crystal	space group	functional	result
C8H8Br2N2O3	Cc	r2SCAN+rVV10	C11 22.3 GPa; C12 12.6 GPa; C13 9.0 GPa; C22 35.7 GPa; C23 10.5 GPa; C33 19.3 GPa
C₈H₂₁Cl₂NOPdS₂	P1̄	r2SCAN+rVV10	electron density-of-states effective mass 15 m_0; effective density of states in the conduction band at 300 K 1.4e+21 cm⁻³; splitting between the lowest and second-lowest conduction bands 0.00 eV; effective mass of a hole (m*h) 8.1 m_0; hole density-of-states effective mass 7.3 m_0; valence-band effective DOS at 300 K 5e+20 cm⁻³
ordered Ba₀.₅Ca₂.₅As₂	C2/m	r2SCAN+rVV10	hole effective mass mh* at 3° from [001] 0.45 m_0; hole effective mass along b 0.97 m_0; hole effective mass at 3 degrees from the direction perpendicular to the bc plane 6.4 m_0
FeNi4Rh	Amm2	r2SCAN meta-GGA	d(log moment)/d(log volume) 0.50; bulk modulus B 218 GPa
CsNaPaS₃	P2₁/m	r2SCAN+rVV10	valence-band effective DOS at 300 K 1e+21 cm⁻³; ΔE to next VB (same spin) 0.00 eV; energy separation between the spin-up and spin-down valence-band maxima 2.21 eV
YRhSn2	Cmcm	r2SCAN meta-GGA	real part of the dielectric function at 633 nm 1.7; ε2 at 633 nm 19
BaPd2In	P63/mmc	r2SCAN meta-GGA	plasma frequency 4.67 eV; √⟨v_F²⟩ 6.31 ×10⁵ m/s; product of resistivity and mean free path 15.2 ×10⁻¹⁶ Ω m²; ħω_p,min 2.26 eV; maximum Drude plasma frequency 5.49 eV; resistivity–mean free path product along the best axis 11.5 ×10⁻¹⁶ Ω m²
La₂CuSbS₅	Cmc2₁	r2SCAN meta-GGA	ΔE(VB1–VB2) 0.34 eV
Nb6MoFe	I4/mmm	r2SCAN meta-GGA	plasma frequency 5.61 eV; √⟨v_F²⟩ 5.23 ×10⁵ m/s; product of resistivity and mean free path 8.84 ×10⁻¹⁶ Ω m²; ħω_p,min 4.37 eV; maximum Drude plasma frequency 6.14 eV; resistivity–mean free path product along the best axis 7.39 ×10⁻¹⁶ Ω m²
perovskite-type LaRh₃B	-	r2SCAN meta-GGA	lightness (L*) 79; color coordinate a* -1; CIELAB yellow-blue coordinate b* 2; colour coordinate C* (CIELAB) 2
Ra3MnO5	I4/mcm	r2SCAN+U	computed Eg 1.3 eV
Er₃Cu₄Sn₄	Immm	r2SCAN meta-GGA	absorptive part ε2 of the interband dielectric function averaged from 800 to 2500 nm 21
NaAg₃S₂	Fd3̄m	HSE06 hybrid DFT	computed direct gap Eg^dir 1.95 eV; computed SOC-corrected band gap 1.95 eV
Hf₃Zr₂Co₂	C2/m	r2SCAN meta-GGA	computed Eg 0.0 eV
Ti₃ZnAl	Cmcm	r2SCAN meta-GGA	Bader partial charge averaged over Ti sites 0.59 e; Bader partial charge averaged over Zn sites -1.27 e; Bader partial charge averaged over Al sites -0.50 e
TaFeB₄	P6/mmm	r2SCAN meta-GGA	plasma frequency 2.66 eV; √⟨v_F²⟩ 3.44 ×10⁵ m/s; product of resistivity and mean free path 26.2 ×10⁻¹⁶ Ω m²; ħω_p,min 2.63 eV; maximum Drude plasma frequency 2.71 eV; resistivity–mean free path product along the best axis 25.5 ×10⁻¹⁶ Ω m²